{"formula": "ruthenium monoaluminide (RuAl)", "sg": "Pm3̄m, no. 221", "case": "nitrogen atoms inserted at random interstitial positions, c = 11.8/100 per lattice site", "xc": "PBEsol", "minimum N–N nearest-neighbor distance [angstrom]": 2.49, "shortest N–Al distance [angstrom]": 1.76, "shortest N–Ru distance [angstrom]": 1.82, "minimum Al–Al nearest-neighbor distance [angstrom]": 2.47, "shortest Al–Ru distance [angstrom]": 2.37, "minimum Ru–Ru nearest-neighbor distance [angstrom]": 2.75}
{"formula": "Ir₆₅N₃₅ as a non-crystalline solid", "case": "amorphized by a melt-quench cycle", "xc": "PBEsol", "remark": "some light atoms bonded to each other; partly a metal with trapped N2 molecules; its elements have begun to separate, so it may depend on the cell's size; not fully relaxed; a learned potential made the glass", "shortest N–N nearest-neighbor distance [angstrom]": 1.11, "minimum N–Ir interatomic distance [angstrom]": 1.75, "shortest Ir–Ir nearest-neighbor distance [angstrom]": 2.45}
{"formula": "titanium disilicide (TiSi₂)", "sg": "Fddd, no. 70", "case": "nitrogen atoms inserted at random interstitial positions, c = 11.9/100 per lattice site", "xc": "PBEsol", "remark": "a cell changed shape, which a film might not allow", "minimum N–N nearest-neighbor distance [angstrom]": 2.65, "shortest N–Ti distance [angstrom]": 1.93, "shortest N–Si distance [angstrom]": 1.71, "minimum Ti–Ti nearest-neighbor distance [angstrom]": 2.96, "shortest Ti–Si distance [angstrom]": 2.42, "minimum Si–Si nearest-neighbor distance [angstrom]": 2.34}
{"formula": "nickel monoaluminide (NiAl)", "sg": "Pm3̄m, no. 221", "case": "nitrogen atoms inserted at random interstitial positions, c = 6.1/100 per lattice site", "xc": "PBEsol", "minimum N–N nearest-neighbor distance [angstrom]": 2.68, "shortest N–Al distance [angstrom]": 1.87, "shortest N–Ni distance [angstrom]": 1.85, "minimum Al–Al nearest-neighbor distance [angstrom]": 2.70, "shortest Al–Ni distance [angstrom]": 2.26, "minimum Ni–Ni nearest-neighbor distance [angstrom]": 2.34}
{"formula": "elemental ruthenium (Ru)", "sg": "P6₃/mmc, no. 194", "case": "nitrogen atoms inserted at random interstitial positions, c = 6.2/100 per lattice site", "xc": "PBEsol", "minimum N–N nearest-neighbor distance [angstrom]": 2.58, "shortest N–Ru distance [angstrom]": 1.96, "minimum Ru–Ru nearest-neighbor distance [angstrom]": 2.48}